First-principles data

Ce-doped MgZnO₂ (Pmc2₁) with 3.12% of the Zn sites replaced by Ce (6.6×10²⁰ cm⁻³), periodically doped ordered alloy, neutral impurities, r2SCAN cell parameters from before doping, excluding SOC; TASK on r2SCAN geometries (remark: not checked against measurements); mean energy of the majority-spin Ce d level in the conduction band (above the valence band edge): 6.85 eV; bottom of the majority-spin Ce d level in the conduction band (above the valence band edge): 6.77 eV; top of the majority-spin Ce d level in the conduction band (above the valence band edge): 6.97 eV; filling of the majority-spin Ce d level in the conduction band: 0.0 %; share on Ce of the majority-spin Ce d level in the conduction band: 47 %